the reaction PtF6* → PtF5* + F* on Si-terminated PtSi(011) (axes b < a < c) precovered with 15.8 Si per nm², 1.58 nm² cell by r2SCAN+rVV10//rev-vdW-DF2 (remark: the same calculation in rev-vdW-DF2 missed its lab check on clean surfaces' barriers; the surface itself rearranges; the layer rearranges into a lower form than its reference; the search may have missed a lower arrangement of the layer; no saddle, as the path falls straight to the products; a reactant or product has no intact minimum; further bonds break past the saddle) => peak energy of the proposed reaction pathway with respect to the gaseous reactant -8.03 eV
reaction H2O2* → 2 OH* on Ir(111) precovered with 1.9 (MeCp) per nm², lateral cell area: 1.61 nm² by RPBE//rev-vdW-DF2 (remark: any barrier to entering the layer is left out; no saddle was found on the path) => peak energy of the proposed reaction pathway with respect to the gaseous reactant 0.02 eV
Ru(dmbd)(CO)$_{3}$* → Ru(CO)$_{3}$* + dmbd* on Ru(10$\bar{1}$5) with 5.9 CO nm⁻² preadsorbed, 1.69 nm² cell, dmbd: 2,3-dimethylbutadiene by RPBE//rev-vdW-DF2 (remark: any barrier to entering the layer is left out; no saddle was found on the path) => peak energy of the proposed reaction pathway with respect to the gaseous reactant 0.49 eV
the reaction Al(C2H5)2I* → Al(C2H5)2* + I* on Al/Cu-terminated θ-CuAl2(101) by optB88-vdW//rev-vdW-DF2 (remark: the same calculation in rev-vdW-DF2 missed its lab check; no saddle was found on the path; the top lies below the separated reactants or products) => peak energy of the proposed reaction pathway with respect to the gaseous reactant -1.73 eV
Si$_{3}$H$_{8}$* dissociation into SiH$_{3}$SiH$_{2}$SiH$_{2}$* and H* on the Si-terminated (112) surface of tetragonal WSi$_{2}$ with 18.5 preadsorbed W atoms per nm², lateral cell area: 1.24 nm² by rev-vdW-DF2 (remark: this method missed its lab check on clean surfaces' barriers; the layer is metastable; no saddle, as the path falls straight to the products; a reactant or product has no intact minimum; further bonds break past the saddle) => peak energy of the proposed reaction pathway with respect to the gaseous reactant -6.86 eV
reaction AlH(CH3)2* → Al(CH3)2* + H* on Al-terminated γ-TiAl(110) precovered with 3.7 CH3CH(CH3)O per nm², lateral cell area: 1.37 nm² by rev-vdW-DF2 (remark: this method missed its lab check on clean surfaces' barriers; the layer rearranges into a higher form than its reference, and a lower one may exist; the search may have missed a lower arrangement of the layer; the barrier may be far too high, as the top wasn't joined to the reactant; any barrier to entering the layer is left out; no saddle, as the path falls straight to the products; further bonds break past the saddle) => peak energy of the proposed reaction pathway with respect to the gaseous reactant -0.86 eV
Cl elimination from adsorbed IrCl3 to adsorbed IrCl2 on Si-terminated IrSi(011) (lattice axes b < a < c) carrying 7.6 preadsorbed Si/nm², in-plane cell area 1.57 nm² by optB88-vdW//rev-vdW-DF2 (remark: the same calculation in rev-vdW-DF2 missed its lab check on clean surfaces' barriers; no saddle, as the path falls straight to the products) => peak energy of the proposed reaction pathway with respect to the gaseous reactant -6.36 eV
dissociation of adsorbed H$_{2}$O$_{2}$ into 2 adsorbed OH on W(110) by RPBE//rev-vdW-DF2 (remark: no saddle, as the path falls straight to the products; a reactant or product has no intact minimum) => peak energy of the proposed reaction pathway with respect to the gaseous reactant -0.42 eV
the reaction AlHCl2* → AlCl2* + H* on Co(0001) by r2SCAN+rVV10//rev-vdW-DF2 (remark: the same calculation in rev-vdW-DF2 missed its lab check; no saddle, as the path falls straight to the products; the top lies below the separated reactants or products) => peak energy of the proposed reaction pathway with respect to the gaseous reactant -2.13 eV
the reaction Sc(MeCp)3* → Sc(MeCp)2* + (MeCp)* on Al/Sc-terminated Al3Sc(111) precovered with 2.0 (MeCp) per nm², 2.03 nm² cell by rev-vdW-DF2 (remark: this method missed its lab check on clean surfaces' barriers; the barrier may be too high, as the path starts above the reactants' lowest state; the surface itself rearranges; the layer rearranges into a higher form than its reference, and a lower one may exist; any barrier to entering the layer is left out; no saddle, and the path may rise further) => peak energy of the proposed reaction pathway with respect to the gaseous reactant -0.56 eV
the reaction SiH2Cl2* → SiHCl2* + H* on Si-terminated NbSi2(10-12) precovered with 7.8 CH3 per nm², 1.53 nm² cell by r2SCAN+rVV10//rev-vdW-DF2 (remark: the same calculation in rev-vdW-DF2 missed its lab check on clean surfaces' barriers; the surface itself rearranges; the layer rearranges into a higher form than its reference, and a lower one may exist; may include a further rebuilding of the surface; the barrier may be far too high, as the top wasn't joined to the reactant; any barrier to entering the layer is left out; no saddle, as the path falls straight to the products) => peak energy of the proposed reaction pathway with respect to the gaseous reactant 0.43 eV
dissociation of adsorbed O$_{2}$ into 2 adsorbed O atoms on Rh(211) at an O precoverage of 7.5 nm⁻², lateral cell area: 1.07 nm² by r2SCAN+rVV10//rev-vdW-DF2 (remark: the same calculation in rev-vdW-DF2 missed its lab check on clean surfaces' barriers; the layer rearranges into a higher form than its reference, and a lower one may exist; any barrier to entering the layer is left out; no saddle, as the path falls straight to the products; the slab's lower magnetic state isn't used; the top lies below the separated reactants or products) => peak energy of the proposed reaction pathway with respect to the gaseous reactant -1.18 eV
reaction Ti(N(CH3)2)3(Cp)* → Ti(CH3NCH2)(N(CH3)2)2(Cp)* + H* on Si-terminated C54-TiSi2(111) precovered with 13.2 H per nm², lateral cell area: 1.82 nm² by optB88-vdW//rev-vdW-DF2 (remark: the same calculation in rev-vdW-DF2 missed its lab check on clean surfaces' barriers; the layer has a lower arrangement that the search missed; the surface itself rearranges; counts from the reactant's rearranged layer; the top may be too high, as its layer is in a higher form than the reactant's; the search may have missed a lower arrangement of the layer; may include a further rebuilding of the surface; no saddle, and the path may rise further) => peak energy of the proposed reaction pathway with respect to the gaseous reactant 0.19 eV
the reaction Al(C2H5)3* → Al(C2H5)2* + C2H5* on Al/Rh-terminated RhAl(110) precovered with 3.0 CH2CHCH2 per nm², 1.01 nm² cell by RPBE//rev-vdW-DF2 (remark: the barrier may be too high, as the path starts above the reactants' lowest state; no saddle was found on the path) => peak energy of the proposed reaction pathway with respect to the gaseous reactant 1.62 eV, highest energy along the proposed pathway minus the clean-surface value, both relative to the gas phase 1.42 eV